{"compound": "rhombohedral thallium cobalt actinium fluoride (Tl2Co3AcF12)", "space_group": "#148", "method": "r2SCAN+U", "electric field gradient V_zz at Tl [×10²¹ V/m²]": -8.68, "Tl quadrupolar asymmetry parameter η_Q": 0.00, "electric field gradient V_zz at Co [×10²¹ V/m²]": 8.79, "Co quadrupolar asymmetry parameter η_Q": 0.99, "size of the Co NMR quadrupolar coupling C_Q [MHz]": 89.3, "position of the highest-frequency peak in the cobalt NQR spectrum [MHz]": 17.1}